DFT results

polar Pca2₁ HfO2 containing Bi on 6.25% of cation sites together with compensating O-site vacancies on 1.56% of O sites, stress-free boundary conditions, one quasirandom Hf30Bi2O63 simulation cell, whole-cell polarization switching that swaps polar and spacer layers
functional: DFT (PBEsol)
remark: the same calculation in r2SCAN+rVV10 missed its lab check; real films switch at far lower fields
ideal coercive field from the steepest point of the switching energy profile, forward: 14.2 MV/cm
intrinsic coercive field from max. dE/dP along the path, backward switching: 10.8 MV/cm

Ce-doped polar orthorhombic HfO2 (Pca2₁) with Ce on 6.25% of cation sites, (001) film, -1% biaxial strain, Hf30Ce2O64 SQS cell, homogeneous polarization switching via the tetragonal phase
functional: r2SCAN+rVV10
remark: this method missed its lab check; real films switch at far lower fields
ideal coercive field from the steepest point of the switching energy profile, forward: 17.1 MV/cm
intrinsic coercive field from max. dE/dP along the path, backward switching: 16.5 MV/cm

polar Pca2₁ ZrO2 containing Gd on 6.25% of cation sites together with compensating O-site vacancies on 1.56% of O sites, (001) thin film, in-plane biaxial strain -3%, one Zr30Gd2O63 quasirandom supercell, homogeneous ferroelectric switching along the polar/spacer layer-exchange path
functional: DFT (r2SCAN)
remark: the same calculation in r2SCAN+rVV10 missed its lab check; real films switch at far lower fields
ideal coercive field from the steepest point of the switching energy profile, forward: 8.3 MV/cm
intrinsic coercive field from max. dE/dP along the path, backward switching: 5.2 MV/cm

polar orthorhombic (Pca21) Hf0.5Zr0.5O2 with Sc on 12.5% of the cation sites and Ta on 12.5% of the cation sites, stress-free, one quasi-random Hf12Zr12Sc4Ta4O64 cell, uniform polarization reversal through the tetragonal structure
functional: DFT (r2SCAN)
remark: the same calculation in r2SCAN+rVV10 missed its lab check; real films switch at far lower fields
ideal coercive field from the steepest point of the switching energy profile, forward: 15.6 MV/cm
intrinsic coercive field from max. dE/dP along the path, backward switching: 22.1 MV/cm

wurtzite GaN with 12.5% Zn on the cation sublattice compensated by V_N on 4.17% of N sites, σ = 0, Ga42Zn6N46 SQS (one configuration), homogeneous P reversal, wurtzite → h-BN-like → inverted wurtzite
functional: DFT-LDA
remark: the same calculation in r2SCAN+rVV10 missed its lab check; real films switch at far lower fields
ideal coercive field from the steepest point of the switching energy profile, forward: 42.2 MV/cm
intrinsic coercive field from max. dE/dP along the path, backward switching: 40.2 MV/cm

Ge-doped polar orthorhombic ZrO2 (Pca2₁) with Ge on 3.12% of cation sites, zero pressure, single Zr31GeO64 SQS realization, uniform (no nucleation or domain walls) switching through the tetragonal phase
functional: DFT (r2SCAN)
remark: the same calculation in r2SCAN+rVV10 missed its lab check; real films switch at far lower fields
ideal coercive field from the steepest point of the switching energy profile, forward: 7.1 MV/cm
intrinsic coercive field from max. dE/dP along the path, backward switching: 7.1 MV/cm

Ge-doped polar orthorhombic Hf0.5Zr0.5O2 (Pca2₁) with Ge on 6.25% of cation sites, (111) film, -1% biaxial strain, Hf15Zr15Ge2O64 SQS cell, homogeneous polarization switching via the tetragonal phase
functional: DFT (PBEsol)
remark: the same calculation in r2SCAN+rVV10 missed its lab check; the tetragonal structure is distorted; real films switch at far lower fields
ideal coercive field from the steepest point of the switching energy profile, forward: 7.1 MV/cm
intrinsic coercive field from max. dE/dP along the path, backward switching: 9.4 MV/cm

polar orthorhombic ZrO2 containing Si on 3.12% of cation sites and uncompensated V_O on 3.12% of O sites, stress-free boundary conditions, one quasirandom Zr31SiO62 simulation cell, whole-cell polarization switching that swaps polar and spacer layers
functional: DFT (PBEsol)
remark: the same calculation in r2SCAN+rVV10 missed its lab check; real films switch at far lower fields
ideal coercive field from the steepest point of the switching energy profile, forward: 10.6 MV/cm
intrinsic coercive field from max. dE/dP along the path, backward switching: 4.9 MV/cm

Mg-Hf co-doped wurtzite GaN with 12.5% Mg and 12.5% Hf on the cation sites, σ = 0, Ga36Mg6Hf6N48 SQS (one configuration), homogeneous P reversal, wurtzite → h-BN-like → inverted wurtzite
functional: DFT-LDA
remark: the same calculation in r2SCAN+rVV10 missed its lab check; real films switch at far lower fields
ideal coercive field from the steepest point of the switching energy profile, forward: 23.8 MV/cm
intrinsic coercive field from max. dE/dP along the path, backward switching: 25.2 MV/cm

polar orthorhombic HfO2 containing Si on 6.25% of cation sites and uncompensated V_O on 1.56% of O sites, zero pressure, single Hf30Si2O63 SQS realization, uniform (no nucleation or domain walls) switching via Pbcm with through-plane O displacement past the cations
functional: DFT (PBEsol)
remark: the same calculation in r2SCAN+rVV10 missed its lab check; real films switch at far lower fields
ideal coercive field from the steepest point of the switching energy profile, forward: 22.3 MV/cm
intrinsic coercive field from max. dE/dP along the path, backward switching: 18.2 MV/cm

polar Pca2₁ Hf0.5Zr0.5O2 containing Ba on 6.25% of cation sites together with compensating O-site vacancies on 3.12% of O sites, zero pressure, single Hf15Zr15Ba2O62 SQS realization, uniform (no nucleation or domain walls) switching via Pbcm with through-plane O displacement past the cations
functional: DFT (r2SCAN)
remark: the same calculation in r2SCAN+rVV10 missed its lab check; real films switch at far lower fields
ideal coercive field from the steepest point of the switching energy profile, forward: 16.6 MV/cm
intrinsic coercive field from max. dE/dP along the path, backward switching: 17.1 MV/cm

wurtzite GaN doped with 4.17% In on the cation sites, σ = 0, Ga46In2N48 SQS (one configuration), homogeneous P reversal, wurtzite → h-BN-like → inverted wurtzite
functional: DFT (PBEsol)
remark: the same calculation in r2SCAN+rVV10 missed its lab check; real films switch at far lower fields
ideal coercive field from the steepest point of the switching energy profile, forward: 38.7 MV/cm
intrinsic coercive field from max. dE/dP along the path, backward switching: 38.7 MV/cm

Y,Ti-codoped polar orthorhombic (Pca2_1) Hf0.5Zr0.5O2 with Y on 6.25% and Ti on 3.12% of the cation sites and compensating vacancies on 1.56% of the O sites, zero pressure, single Zr15Hf14Y2TiO63 SQS realization, uniform (no nucleation or domain walls) switching via Pbcm with through-plane O displacement past the cations
functional: DFT (PBEsol)
remark: the same calculation in r2SCAN+rVV10 missed its lab check; real films switch at far lower fields
ideal coercive field from the steepest point of the switching energy profile, forward: 15.8 MV/cm
intrinsic coercive field from max. dE/dP along the path, backward switching: 17.4 MV/cm

Hf0.5Zr0.5O2 (Pca2₁), (001) thin film, in-plane biaxial strain -2%, one Hf16Zr16O64 quasirandom supercell, homogeneous ferroelectric switching along the polar/spacer layer-exchange path
functional: r2SCAN+rVV10
remark: this method missed its lab check; real films switch at far lower fields
ideal coercive field from the steepest point of the switching energy profile, forward: 16.1 MV/cm
intrinsic coercive field from max. dE/dP along the path, backward switching: 16.1 MV/cm

Nb/N co-substituted polar orthorhombic Hf0.5Zr0.5O2, Nb at 12.5% of the cation sublattice and N at 6.25% of the anion sublattice, zero pressure, single Hf14Zr14Nb4O60N4 SQS realization, uniform (no nucleation or domain walls) switching through the tetragonal phase
functional: DFT-LDA
remark: the same calculation in r2SCAN+rVV10 missed its lab check; the tetragonal structure is distorted; real films switch at far lower fields
ideal coercive field from the steepest point of the switching energy profile, forward: 13.9 MV/cm
intrinsic coercive field from max. dE/dP along the path, backward switching: 16.0 MV/cm

wurtzite Al0.75Sc0.25N doped with 8.33% Y on the cation sites, (0001) layer under equibiaxial strain of -3%, one Al32Sc12Y4N48 special quasi-random cell, domain-wall-free polarity inversion through the h-BN-like layered structure
functional: r2SCAN+rVV10
remark: this method missed its lab check; real films switch at far lower fields
ideal coercive field from the steepest point of the switching energy profile, forward: 39.2 MV/cm
intrinsic coercive field from max. dE/dP along the path, backward switching: 38.1 MV/cm

wurtzite Al0.83Sc0.17N with In on 12.5% of the cation sites, stress-free, one quasi-random Al34Sc8In6N48 cell, uniform polarization reversal through the layered hexagonal structure
functional: r2SCAN+rVV10
remark: this method missed its lab check; real films switch at far lower fields
ideal coercive field from the steepest point of the switching energy profile, forward: 23.5 MV/cm
intrinsic coercive field from max. dE/dP along the path, backward switching: 23.8 MV/cm

Y,Si-codoped polar orthorhombic (Pca2_1) ZrO2 with Y on 6.25% and Si on 3.12% of the cation sites and compensating vacancies on 1.56% of the O sites, zero pressure, single Zr29Y2SiO63 SQS realization, uniform (no nucleation or domain walls) switching through the tetragonal phase
functional: DFT (PBEsol)
remark: the same calculation in r2SCAN+rVV10 missed its lab check; real films switch at far lower fields
ideal coercive field from the steepest point of the switching energy profile, forward: 12.3 MV/cm
intrinsic coercive field from max. dE/dP along the path, backward switching: 10.2 MV/cm

La,Ti-codoped polar orthorhombic (Pca2_1) Hf0.5Zr0.5O2 with La on 12.5% and Ti on 6.25% of the cation sites and compensating vacancies on 3.12% of the O sites, stress-free boundary conditions, one quasirandom Hf13Zr13La4Ti2O62 simulation cell, whole-cell polarization switching that swaps polar and spacer layers
functional: DFT (PBEsol)
remark: the same calculation in r2SCAN+rVV10 missed its lab check; real films switch at far lower fields
ideal coercive field from the steepest point of the switching energy profile, forward: 10.9 MV/cm
intrinsic coercive field from max. dE/dP along the path, backward switching: 1.9 MV/cm

polar Pca2₁ ZrO2 containing Cr on 6.25% of cation sites together with compensating O-site vacancies on 1.56% of O sites, stress-free boundary conditions, one quasirandom Zr30Cr2O63 simulation cell, whole-cell polarization switching that swaps polar and spacer layers
functional: DFT (r2SCAN)
remark: the same calculation in r2SCAN+rVV10 missed its lab check; real films switch at far lower fields
ideal coercive field from the steepest point of the switching energy profile, forward: 8.4 MV/cm
intrinsic coercive field from max. dE/dP along the path, backward switching: 5.1 MV/cm

polar orthorhombic (Pca21) ZrO2 with Si on 6.25% of the cation sites and uncompensated vacancies on 1.56% of the O sites, stress-free, one quasi-random Zr30Si2O63 cell, uniform polarization reversal with the polar and spacer layers swapping roles
functional: DFT-LDA
remark: the same calculation in r2SCAN+rVV10 missed its lab check; real films switch at far lower fields
ideal coercive field from the steepest point of the switching energy profile, forward: 13.6 MV/cm
intrinsic coercive field from max. dE/dP along the path, backward switching: 6.5 MV/cm

wurtzite ZnO doped with 16.7% Mg on the cation sites, σ = 0, Zn40Mg8O48 SQS (one configuration), homogeneous P reversal, wurtzite → h-BN-like → inverted wurtzite
functional: r2SCAN+rVV10
remark: this method missed its lab check; real films switch at far lower fields
ideal coercive field from the steepest point of the switching energy profile, forward: 14.8 MV/cm
intrinsic coercive field from max. dE/dP along the path, backward switching: 14.8 MV/cm

wurtzite AlN doped with 33.3% Lu on the cation sites, (0001) layer under equibiaxial strain of -1%, one Al32Lu16N48 special quasi-random cell, domain-wall-free polarity inversion through the h-BN-like layered structure
functional: DFT (PBEsol)
remark: the same calculation in r2SCAN+rVV10 missed its lab check; real films switch at far lower fields
ideal coercive field from the steepest point of the switching energy profile, forward: 29.0 MV/cm
intrinsic coercive field from max. dE/dP along the path, backward switching: 28.9 MV/cm

polar orthorhombic Hf0.5Zr0.5O2 containing Ge on 6.25% of cation sites and uncompensated V_O on 3.12% of O sites, zero pressure, single Hf15Zr15Ge2O62 SQS realization, uniform (no nucleation or domain walls) switching via Pbcm with through-plane O displacement past the cations
functional: DFT (PBEsol)
remark: the same calculation in r2SCAN+rVV10 missed its lab check; real films switch at far lower fields
ideal coercive field from the steepest point of the switching energy profile, forward: 16.2 MV/cm
intrinsic coercive field from max. dE/dP along the path, backward switching: 16.1 MV/cm